Compound	Space group	Functional	Remark	Result
Ra2Cu2O3	C2/m	DFT (r2SCAN)	-	formation energy -1.73 eV/atom
Ba$_2$In$_3$MgPd$_4$	P$\bar{4}$m2	DFT (r2SCAN)	-	electrons per atom (filled shells, In 5p) 2.3; band centre from the Fermi level (filled shells, In 5p) -2.32 eV
Cu$_5$Pt$_6$Si	Immm	DFT (r2SCAN)	-	states at the Fermi level 0.35 per eV per atom
Cs$_2$O$_8$P$_2$Sn	P$\bar{3}$	DFT (r2SCAN)	-	mean electron effective mass 0.61 m_e
Ba$_2$Mg$_3$Sr	P4/mmm	DFT (r2SCAN)	-	resistivity times mean free path along worst axis 25.9 ×10⁻¹⁶ Ω m²
Rb3PbCr2Br9	Cm	r²SCAN+U+rVV10	-	mean Bader charge (Rb) 0.88 e; mean Bader charge (Pb) 1.18 e; mean Bader charge (Cr) 1.29 e; mean Bader charge (Br) -0.71 e
C$_{10}$H$_{15}$ClCuN$_2$O$_2$S	P$\bar{1}$	r²SCAN+rVV10 shifted to the HSE06 gap	-	refractive index at long wavelengths 1.73; electronic permittivity 2.99; refractive index at 589 nm 1.76; birefringence at long wavelengths 0.274; birefringence at 589 nm 0.304; Abbe number 31
C$_{11}$H$_7$NO$_6$	P$\bar{1}$	r²SCAN+rVV10	-	energy above hull 374 meV/atom; cohesive energy 5.23 eV/atom; density 1.69 g/cm³
Gd$_3$OZr	Pm$\bar{3}$m	DFT (r2SCAN)	-	calculated band gap 0.00 eV
Fe$_3$Sn$_7$	Im$\bar{3}$m	DFT (r2SCAN)	metallic, and in good metals electrons carry most of the heat	bulk over shear modulus 2.21; longitudinal sound speed 3.46 km/s; transverse sound speed 1.83 km/s; mean sound speed 2.05 km/s; Debye temperature 221 K; minimum lattice thermal conductivity 0.52 W/(m K)
C$_{16}$H$_{10}$ClNO$_2$	P$\bar{1}$	r²SCAN+rVV10	-	mean Bader charge (C) 0.17 e; mean Bader charge (H) 0.12 e; mean Bader charge (O) -1.20 e; mean Bader charge (N) -1.36 e; mean Bader charge (Cl) -0.24 e
CuLiS$_3$Zr	P2$_1$/m	DFT (r2SCAN)	-	mean Bader charge (Li) 0.90 e; mean Bader charge (Cu) 0.41 e; mean Bader charge (Zr) 2.13 e; mean Bader charge (S) -1.15 e
CdMg$_2$Se$_5$Zn$_2$	Imm2	r²SCAN+rVV10	-	field gradient Vzz (Mg) -0.193 ×10²¹ V/m²; field gradient's asymmetry (Mg) 0.64; quadrupole coupling size (Mg) 0.930 MHz; highest NQR line (Mg) 0.261 MHz; field gradient Vzz (Cd) -2.45 ×10²¹ V/m²; field gradient's asymmetry (Cd) 0.40
CsCuH$_6$Ni	P312	DFT (r2SCAN)	-	nearest neighbours (Ni–H) 1.54 Å; nearest neighbours (Cu–H) 1.73 Å; nearest neighbours (Cs–H) 2.85 Å
Ag$_2$PPd$_6$	Fm$\bar{3}$m	DFT (r2SCAN)	-	interband ε2 (3 eV) 11; interband ε2 (5 eV) 5.1
MgRbTe$_3$Tm	Cmcm	r²SCAN+rVV10	-	volume 34.6 Å³/atom